{"compound": "HfNb2Cr2N5", "space_group": "R3m", "system": "Fe substituting for Cr (site 1 of 2), 1 in 8", "method": "r²SCAN+rVV10", "remark": "doubtful: it includes the strain energy of another functional's geometry", "substitution energy E_sub [eV]": 0.8}